DFT results

We ran DFT-HSE06 on a (112̄0)-oriented ScVO₃ surface (space group R3̄) (10.3 Å thin film) and found that its VBM depth below vacuum is 4.25 eV.
When a (0 1 0)-oriented Ga₃AlN₂As₂ surface (space group Cm) (8.9 Å thin film) is calculated with r2SCAN+SOC, the VBM depth below vacuum is 4.83 eV.
When a (0 0 1)-oriented beta-BiFeO₃ surface (space group Pnma) (5.4 Å thin film) is calculated with DFT-HSE06 (remark: not the ground state), the VBM depth below vacuum is 4.97 eV.
When a two-dimensional crystal of InSbSe₃ is calculated with DFT-r2SCAN (remark: doubtful), the VBM depth below vacuum is 5.50 eV.
When a (0 1 0)-oriented CdZn₄Se₂Te₃ surface (space group Cm) (4.2 Å thin film) is calculated with DFT-r2SCAN, the VBM depth below vacuum is 5.77 eV.
We ran WC on a (1 1 0)-oriented Pb₃Sn₂S₃Se₂ surface (space group I4mm) (8.9 Å thin film) and found that its VBM depth below vacuum is 4.31 eV.
When a neutral Pt vacancy in a sheet of Ge2PtS2Te2 (35-atom cell) is calculated with DFT-PBEsol, the VBM depth below vacuum is 5.78 eV.
We ran r2SCAN+D3(BJ) on a (1 1 0)-oriented Li₂CaBr₄ surface (space group C2/m) (8.1 Å thin film) and found that its VBM depth below vacuum is 7.33 eV.